Q: What does r²SCAN give for triclinic indium aluminum gallium phosphide (In<sub>4</sub>AlGaP<sub>6</sub>) (P1) (remark: doubtful: it includes the strain energy of another functional's geometry)?
A: The energy of mixing from In2GaP3 and In2AlP3 in the Cm structure is 0.454 meV/atom.